MoO2Cl2 adsorbed on a full inhibitor layer of butylphosphonic acid (bound by BuPO3H2 → PC4H10O3* + ½ H2; 5.9 per nm²) on Mo (110), bare (lateral cell area: 1.54 nm²) was studied in r2SCAN+rVV10 (remark: the adsorbed precursor is ionized, so this holds only at about one per cell), where its shortest distance from the molecule's Mo to an inhibitor's C equals 3.59 Å, its height of the precursor's Mo above the undisturbed layer's top heavy atom equals 2.9 Å and its net Bader charge of the adsorbed molecule equals -0.41 e.

Within r2SCAN+rVV10, MoO2Cl2 adsorbed on a full inhibitor layer of aniline (bound by aniline + OH* → C6H6N* + H2O; 3.9 per nm²) on a-Ta2O5 (4.7 OH/nm²) (lateral cell area: 1.27 nm²) (remark: one patch of a glass that a learned potential made; the slab has a lower form) is found to have a shortest distance from the molecule's Mo to an inhibitor's C of 3.37 Å, a height of the precursor's Mo above the undisturbed layer's top heavy atom of -0.5 Å and a net Bader charge of the adsorbed molecule of -0.05 e.